Within DFT (r2SCAN), a Sn-on-Ga substitution neighboring a N-on-O substitution in β-gallium oxide (C2/m) (charge state 0, O site with 4 Ga neighbours at 1.87–2.07 Å and Ga site with 6 O neighbours at 1.94–2.07 Å) (remark: such values missed their lab check) is found to have an O 1s BE shift vs. defect-free bulk in the initial-state approximation (single atom 3.1 Å from the defect centre, 2nd highest in value of 4 environments at this distance) of -0.04 eV, an oxygen 1s initial-state core-level shift (CLS) in binding energy with respect to the pristine crystal, for the one atom with the highest value among 4 inequivalent types 3.1 Å from the center of the defect of 0.39 eV and an initial-state O 1s BE shift vs. the perfect crystal (avg. of 2 atoms, 3.7 Å from defect center) of -0.13 eV.